Simulation summary

| Formula | Case | Theory | Remark | Result |
|---|---|---|---|---|
| Si(100)-2×1 slab with the dangling bond of every dimer atom saturated by one H | reaction Si-H* + Cu(hfac)(vtms) → Si-Cu(vtms)* + Hhfac (ligand exchange on a hydrogen-ended surface; vtms = vinyltrimethylsilane), computational cell spanning 1.18 nm^2 | transition-state theory on r2SCAN+rVV10 | not checked against measurements; crowded by its periodic images; the products lie above the transition state | log10(k/s⁻¹) from the adsorbed state at 100 °C 0.8; log10(k/s⁻¹) from the adsorbed state at 200 °C 3.4; log10(k/s⁻¹) from the adsorbed state at 300 °C 5.2; log10(k/s⁻¹) from the adsorbed state at 400 °C 6.4 |
| OH/NH-terminated β-Si₃N₄(0001) (6.0 and 6.0 nm⁻², respectively) | etch step (*N)2(*NH)SiF + HF(g) + NH3(g) → (*N)2SiF2···*NH2 + NH3(g) (HF adding across the Si-N back bond (to *NH), with NH3 as the proton's relay), in-plane supercell area: 1.50 nm2 | transition-state theory on ωB97M-V//r2SCAN+rVV10 with a CCSD(T) cluster correction | r2SCAN+rVV10 missed its lab check on barriers; a lower path may exist; the surface is metastable, as it has a lower form | log10(k/s⁻¹) from the adsorbed state at 25 °C -16.2; log10(k/s⁻¹) from the adsorbed state at 250 °C -3.9; log10(k/s⁻¹) from the adsorbed state at 600 °C 2.7 |
| hydroxylated monoclinic HfO₂(1̄11) with 2.3 terminal OH, 2.3 bridging OH and 2.3 H₂O per nm² | reaction O-H* + SiH2(NEt2)2 → O-SiH2(NEt2)* + HNEt2 (first ligand exchange), 1.31 nm² simulation cell | transition-state theory on ωB97M-V//r2SCAN+rVV10 | r2SCAN+rVV10 missed its lab check on barriers; a lower path may exist; other bonds change too | log10(k/s⁻¹) from the adsorbed state at 100 °C -3.2; log10(k/s⁻¹) from the adsorbed state at 200 °C 0.1; log10(k/s⁻¹) from the adsorbed state at 300 °C 2.2; log10(k/s⁻¹) from the adsorbed state at 400 °C 3.8 |
| LaF₃(0001) | ligand transfer F* + AlCl2(CH3) → Cl* + AlFCl(CH3), which hands Cl to a top La atom (originally bonded to 9 F), in-plane supercell area: 1.33 nm2 | transition-state theory on HSE06-D3(BJ)//r2SCAN+rVV10 | r2SCAN+rVV10 missed its lab check on barriers; a higher saddle may lie on the way; a lower path may exist; other bonds change too; the products lie above the transition state | log10(k/s⁻¹) from the adsorbed state at 150 °C 1.6; log10(k/s⁻¹) from the adsorbed state at 250 °C 3.6; log10(k/s⁻¹) from the adsorbed state at 350 °C 5.0 |
| hydroxylated wurtzite ZnO(10-10), with 3.0 terminal OH, 3.0 bridging OH and 3.0 H2O per nm² | etch step *Zn + *OH + HF(g) + H2O(g) → *Zn-F + H2O(g) + H2O(g) (HF turning OH into H2O, with H2O as the proton's relay), lateral cell size: 1.34 nm² | transition-state theory on HSE06-D3(BJ)//r2SCAN+rVV10 | not checked against measurements; the products lie above the transition state | log10(k/s⁻¹) for barrier crossing from the adsorbed state at 25 °C 8.4; log10(k/s⁻¹) for barrier crossing from the adsorbed state at 250 °C 10.4; log10(k/s⁻¹) for barrier crossing from the adsorbed state at 600 °C 11.6 |
| otherwise uncovered (110) surface of InP | reaction CH3* + H* → CH4(g) (recombinative desorption) at two top atoms that face each other across a trough (In-CH3 and P-H), 1.47 nm² simulation cell | transition-state theory on ωB97M-V//r2SCAN+rVV10 | r2SCAN+rVV10 missed its lab check on barriers | log10 of the rate constant in s⁻¹ at 400 °C 2.1; log10 of the rate constant in s⁻¹ at 550 °C 3.9; log10 of the rate constant in s⁻¹ at 700 °C 5.2 |
| pristine Al(111) surface | reaction C5H5* → C5H4* + H* (ligand's decomposition on a metal; following CpH → C5H5* + H), 1.10 nm² simulation cell | transition-state theory on rev-vdW-DF2//r2SCAN+rVV10 | a lower path may exist | log10 of the rate constant in s⁻¹ at 100 °C -10.9; log10 of the rate constant in s⁻¹ at 200 °C -5.7; log10 of the rate constant in s⁻¹ at 300 °C -2.3; log10 of the rate constant in s⁻¹ at 400 °C 0.1 |
| OH-terminated α-cristobalite SiO₂(101) with 4.9 OH nm⁻² as single silanols | reaction O-BEt2* + NH3 → O-BEt(NH2)* + C2H6 (co-reactant's ligand exchange; following O-H* + BEt3 → O-BEt2* + C2H6; the grafted B is bonded to one O of the surface), computational cell spanning 1.63 nm^2 | transition-state theory on HSE06-D3(BJ)//r2SCAN+rVV10 with a ωB97M-V cluster correction | r2SCAN+rVV10 missed its lab check on barriers | log10(k/s⁻¹) from the adsorbed state at 300 °C -1.6; log10(k/s⁻¹) from the adsorbed state at 400 °C 0.4 |
| (110) face of AlAs, otherwise bare | reaction PH2* → PH* + H* (decomposition of an adsorbed fragment; the group's H moves to a surface Al atom that is two bonds from its site, and its P atom bonds to a surface As atom that is three or more bonds from its site) at two bonded surface atoms (Al-PH2 and As-H), computational cell spanning 1.36 nm^2 | transition-state theory on rev-vdW-DF2//r2SCAN+rVV10 | r2SCAN+rVV10 missed its lab check on barriers; a lower path may exist | log₁₀(k/s⁻¹) for barrier crossing at 400 °C 1.6; log₁₀(k/s⁻¹) for barrier crossing at 550 °C 3.5; log₁₀(k/s⁻¹) for barrier crossing at 700 °C 4.8 |
| pristine GaN(101̄0) surface with −1.5% strain applied in the surface plane | reaction NH3(g) → NH2* + H* (dissociative adsorption; NH2 goes to the Ga atom and H to the N atom) at two bonded surface atoms (bare Ga and bare N), 1.28 nm² simulation cell | transition-state theory on RPBE//r2SCAN+rVV10 | r2SCAN+rVV10 missed its lab check on barriers | log10(k/s⁻¹) from the adsorbed state at 700 °C 9.4; log10(k/s⁻¹) from the adsorbed state at 900 °C 10.1; log10(k/s⁻¹) from the adsorbed state at 1100 °C 10.6 |
| Ta(110) with a terrace F coverage of 3.3 nm⁻² | etch step *TaF + *F → TaF2(g) (the Ta is an adatom, and takes F from the terrace), in-plane supercell area: 1.23 nm2 | transition-state theory on rev-vdW-DF2//r2SCAN+rVV10 | not checked against measurements; a higher saddle may lie on the way; its electronic state is in doubt; the products lie above the transition state | log10 of the rate constant for crossing the barrier (in s⁻¹) at 25 °C 3.9; log10 of the rate constant for crossing the barrier (in s⁻¹) at 250 °C 7.7; log10 of the rate constant for crossing the barrier (in s⁻¹) at 600 °C 9.7 |
| hydroxylated α-Al2O3(0001), with 15.3 bridging OH per nm² | reaction O-ZnEt* + H2O → O-Zn(OH)* + C2H6 (co-reactant's ligand exchange; following O-H* + ZnEt2 → O-ZnEt* + C2H6; the grafted Zn is bonded to one O and two OH of the surface), 1.37 nm² cell | transition-state theory on rev-vdW-DF2//r2SCAN+rVV10 | r2SCAN+rVV10 missed its lab check on barriers; the reference surface relaxed to a lower form | log10(k/s⁻¹) from the adsorbed state at 300 °C 1.3; log10(k/s⁻¹) from the adsorbed state at 400 °C 3.0 |
| TiN(111) terminated by a full NH layer at the next N lattice sites | reaction N-Ti(C5H5)(NMe2)2* + NH3 → N-Ti(C5H5)(NH2)(NMe2)* + HNMe2 (co-reactant's ligand exchange; following N-H* + TiCp(NMe2)3 → N-Ti(C5H5)(NMe2)2* + HNMe2; the grafted Ti is bonded to one N of the surface), 0.93 nm² simulation cell | transition-state theory on RPBE//r2SCAN+rVV10 | r2SCAN+rVV10 missed its lab check on barriers; a higher saddle may lie on the way | log10(k/s⁻¹) from the adsorbed state at 300 °C -0.4; log10(k/s⁻¹) from the adsorbed state at 400 °C 1.4 |
| otherwise uncovered (110) surface of GaAs | reaction H* + H* → H2(g) (recombinative desorption) at two bonded surface atoms (Ga-H and N-H), 1.35 nm² simulation cell | transition-state theory on rev-vdW-DF2//r2SCAN+rVV10 | r2SCAN+rVV10 missed its lab check on barriers | log10 of the rate constant in s⁻¹ at 400 °C 0.0; log10 of the rate constant in s⁻¹ at 550 °C 2.4; log10 of the rate constant in s⁻¹ at 700 °C 4.1 |
| pristine Cu(111) surface | reaction Si2H6 → SiH3* + SiH3* (dissociative adsorption), 0.88 nm² simulation cell | transition-state theory on r2SCAN+rVV10 | this method missed its lab check on barriers; the saddle may be that of another motion | log10(k/s⁻¹) from the adsorbed state at 100 °C 11.9 |
| H-Ge(100) surface (2×1, 1 H on each dimer atom) | etch step (*Ge)2(*GeH)Ge(OCH3) + HCl(g) → (*Ge)2GeCl(OCH3) + *GeH2 (HCl breaking the Ge-Ge dimer bond), lateral cell size: 1.28 nm² | transition-state theory on rev-vdW-DF2//r2SCAN+rVV10 | r2SCAN+rVV10 missed its lab check on barriers; a proton is already shared or passed in the adsorbed state | log10(k/s⁻¹) for barrier crossing from the adsorbed state at 25 °C -9.3; log10(k/s⁻¹) for barrier crossing from the adsorbed state at 250 °C 0.5; log10(k/s⁻¹) for barrier crossing from the adsorbed state at 600 °C 5.7 |
| diamond(100)-(2×1), with one H on each dimer atom | etch step (*C)2(*CH)CH + HF(g) + HF(g) → (*C)2(*CH)CF + HF(g) + H2(g) (HF replacing H, with a second HF as the proton's relay), 1.01 nm² cell | transition-state theory on HSE06-D3(BJ)//r2SCAN+rVV10 with a ωB97M-V cluster correction | r2SCAN+rVV10 missed its lab check on barriers; the saddle may be that of another motion | log10(k/s⁻¹) for barrier crossing from the adsorbed state at 25 °C -40.2; log10(k/s⁻¹) for barrier crossing from the adsorbed state at 250 °C -17.4; log10(k/s⁻¹) for barrier crossing from the adsorbed state at 600 °C -5.1 |
| otherwise clean GaAs(110) | reaction C2H5* + H* → C2H6(g) (recombinative desorption) at two bonded surface atoms (Ga-C2H5 and As-H), 1.35 nm² cell | transition-state theory on ωB97M-V//r2SCAN+rVV10 | r2SCAN+rVV10 missed its lab check on barriers; a higher saddle may lie on the way | log10 of the rate constant in s⁻¹ at 400 °C 0.3; log10 of the rate constant in s⁻¹ at 550 °C 2.6; log10 of the rate constant in s⁻¹ at 700 °C 4.2 |
| fluorinated β-Ga₂O₃(010) with 11.6×10¹⁴ F/cm² | ligand transfer F* + TiBr4 → Br* + TiFBr3, which hands Br to a top Ga atom (originally bonded to 3 F and 2 O), in-plane supercell area: 1.37 nm2 | transition-state theory on HSE06-D3(BJ)//r2SCAN+rVV10 | r2SCAN+rVV10 missed its lab check on barriers; a higher saddle may lie on the way; the products lie above the transition state; the surface is metastable, as it has a lower form | log10(k/s⁻¹) from the adsorbed state at 150 °C 7.0; log10(k/s⁻¹) from the adsorbed state at 250 °C 8.1; log10(k/s⁻¹) from the adsorbed state at 350 °C 8.8 |
| W(110) with a terrace F coverage of 0.9 nm⁻² | etch step *WOF + *F → WOF2(g) (the W is an adatom, and takes F from the terrace), in-plane supercell area: 1.13 nm2 | transition-state theory on rev-vdW-DF2//r2SCAN+rVV10 | not checked against measurements; a higher saddle may lie on the way; the products lie above the transition state | log10 of the rate constant for crossing the barrier (in s⁻¹) at 25 °C 4.4; log10 of the rate constant for crossing the barrier (in s⁻¹) at 250 °C 8.0; log10 of the rate constant for crossing the barrier (in s⁻¹) at 600 °C 9.9 |
| otherwise uncovered (110) surface of GaSb | reaction AsH2C(CH3)3(g) + Cl* → AsHC(CH3)3* + HCl(g) (exchange with a surface group; the molecule's H atom bonds to the surface group's Cl atom, and the rest of the molecule stays on the surface) at a surface Ga atom, neighbouring Sb site occupied by H, cell area 1.58 nm² | transition-state theory on ωB97M-V//r2SCAN+rVV10 | not checked against measurements; the products lie above the transition state | log10(k/s⁻¹) from the adsorbed state at 400 °C 4.4; log10(k/s⁻¹) from the adsorbed state at 550 °C 6.1; log10(k/s⁻¹) from the adsorbed state at 700 °C 7.3 |
| adsorbate-free Y₂O₃(111) (bixbyite) | ligand transfer O* + SiF4 → O-SiF3* + F*, which hands F to a top Y atom (originally bonded to 5 O), in-plane supercell area: 1.94 nm2 | transition-state theory on ωB97M-V//r2SCAN+rVV10 | not checked against measurements; the barrier may be largely the molecule's release from another site; the ligand ends on another atom | log10(k/s⁻¹) from the adsorbed state at 150 °C 9.4; log10(k/s⁻¹) from the adsorbed state at 250 °C 10.2; log10(k/s⁻¹) from the adsorbed state at 350 °C 10.7 |
| H-covered Si₀.₅Ge₀.₅(100) surface (2×1, 1 H on each dimer atom) | etch step (*Ge)(*GeH)(*Si)Si(OH) + H2O(g) → (*Ge)(*Si)Si(OH)2 + *GeH2 (H2O breaking the Si-Ge dimer bond), reacting Si initially bonded to O (1.66 Å), Si (2.36 Å), Ge (2.40 Å) and Ge (2.46 Å), breaking the 2.46 Å bond, cell area 1.22 nm² | transition-state theory on r2SCAN+rVV10 | this method missed its lab check on barriers; one random arrangement of the alloy | log10(k/s⁻¹) for barrier crossing from the adsorbed state at 25 °C -8.2; log10(k/s⁻¹) for barrier crossing from the adsorbed state at 250 °C 0.5; log10(k/s⁻¹) for barrier crossing from the adsorbed state at 600 °C 5.1 |
| a-InGaZnO₄ at a surface coverage of 6.9 OH/nm² | reaction O-H* + InCp → O-In* + CpH (first ligand exchange), computational cell spanning 1.16 nm^2 | transition-state theory on HSE06-D3(BJ)//r2SCAN+rVV10 | r2SCAN+rVV10 missed its lab check on barriers; a higher saddle may lie on the way; one patch of a glass that a learned potential made | log10(k/s⁻¹) from the adsorbed state at 300 °C 7.7; log10(k/s⁻¹) from the adsorbed state at 400 °C 8.6 |
| AlN (101̄0) facet with one Al–NH₂ bond per top Al and one N–H bond per top N | reaction N-H* + N-Al(NH2)2* → (N)2Al(NH2)* + NH3 (condensation; following N-H* + AlMe3 → N-AlMe2* + CH4 and then N-AlMe2* + NH3 → N-AlMe(NH2)* + CH4 and then N-AlMe(NH2)* + NH3 → N-Al(NH2)2* + CH4; the grafted Al is bonded to one N and one NH2 of the surface), computational cell spanning 0.93 nm^2 | transition-state theory on HSE06-D3(BJ)//r2SCAN+rVV10 | not checked against measurements; may be largely strain; the products lie above the transition state | log₁₀(k/s⁻¹) for barrier crossing at 100 °C 6.0; log₁₀(k/s⁻¹) for barrier crossing at 200 °C 7.5; log₁₀(k/s⁻¹) for barrier crossing at 300 °C 8.4; log₁₀(k/s⁻¹) for barrier crossing at 400 °C 9.1 |
| glassy HfOF₂ | ligand transfer F* + Si(CH3)4 → CH3* + SiF(CH3)3, which hands CH3 to a top Hf atom (originally bonded to 6 F), in-plane supercell area: 1.39 nm2 | transition-state theory on r2SCAN+rVV10 | this method missed its lab check on barriers; a higher saddle may lie on the way; one site of one small amorphous model; the barrier may be largely the molecule's release from another site | log10(k/s⁻¹) from the adsorbed state at 150 °C -12.3; log10(k/s⁻¹) from the adsorbed state at 250 °C -7.7; log10(k/s⁻¹) from the adsorbed state at 350 °C -4.6 |